Crystal & Space group & Case & Theory & Result \\
\hline
cubic NaBF$_{4}$ & P-43m, cubic & - & DFT-r2SCAN & r2SCAN high-frequency relative permittivity 1.73 \\
ScVRe & Imma & - & DFT-PBE & formation enthalpy -0.20 eV per atom \\
hexagonal NaSnSb & P6$_{3}$mc, hexagonal & - & DFT-r2SCAN & net magnetic moment μ 0.00 μB/atom \\
LaAuIn & P63/mmc & no spin & DFT-PBE & calculated E$_{g}$ 0.00 eV \\
tetragonal Ba$_{4}$CrOsTc$_{2}$O$_{12}$ & P4/mmm, tetragonal & - & r²SCAN+U & calculated smallest direct gap 0.95 eV \\
monoclinic AlB$_{3}$O$_{6}$ & C2, monoclinic & - & DFT-r2SCAN & calculated density 2.43 g/cm3; formation energy with respect to competing phases 59 meV atom⁻¹; atomization energy per atom 6.62 eV per atom \\
rhombohedral Ac$_{2}$NiMnO$_{6}$ & R-3, rhombohedral & - & r²SCAN+U fit to orders, Monte Carlo & Curie temperature from energy mapping 331 K \\
RbPb3 & P63/mmc & - & DFT-r2SCAN & V/N 38.5 Å3/atom \\
rhombohedral FeCr$_{3}$O$_{6}$ & R-3, rhombohedral & - & r²SCAN+U & calculated density 5.20 g/cm3; formation energy with respect to competing phases 6 meV atom⁻¹ \\
tetragonal MgIrGe & P4/nmm, tetragonal & - & DFT-r2SCAN & calculated density 9.30 g/cm3; DOS(E$_{F}$) 0.41 per eV per atom \\
monoclinic CuSBr & P2$_{1}$/c, monoclinic & - & r²SCAN+D4 & net magnetic moment μ 0.00 μB/atom \\
rhombohedral Mg$_{5}$In & R3, rhombohedral & - & DFT-r2SCAN & formation enthalpy -0.02 eV per atom \\
orthorhombic CuBeAlS$_{3}$ & C222, orthorhombic & - & DFT-PBE & calculated density 3.14 g/cm3; formation energy with respect to competing phases 32 meV atom⁻¹; atomization energy per atom 4.18 eV per atom \\
ScMn2 & Ama2 & - & DFT-r2SCAN & formation enthalpy -0.13 eV per atom \\
tetragonal LuOCl & P4/nmm, tetragonal & - & DFT-HSE06 & calculated E$_{g}$ 6.58 eV \\
tetragonal SrCaS$_{2}$ & P4/mmm, tetragonal & - & HSE06 with spin-orbit coupling & offset of the lowest direct bandgap above the fundamental bandgap (HSE06 hybrid functional with spin–orbit interaction) 0.00 eV; SOC-induced band gap narrowing (HSE06) 0.04 eV \\